crystal; space group; system; method; result; expt.
α-beryllium monoxide; -; biaxially strained by +2% in the (10-10) plane; DFT (PBEsol); calculated minimum direct band gap 7.056 eV; unstrained BeO (bromellite, P63mc): band gap 10.2 eV
CdMgTeS; #6; +5.4% [001]/[010] shear strain; HSE06 hybrid DFT; calculated band-gap energy 1.87 eV; -